baddeleyite-type hafnium(IV) oxide, tantalum–indium defect pair (Ta_Hf–In_Hf), in its lowest form at each charge | HSEsol (remark: the supercell may bias an open shell's anisotropy; not checked against measurements) | gradient of formation energy against tensile biaxial strain, (001) plane, charge +1, p-type limit (EF at VBM) 37 meV/% | formation energy change per unit tensile strain under [100] uniaxial stress, q = +1, EF at the valence band maximum 23 meV/%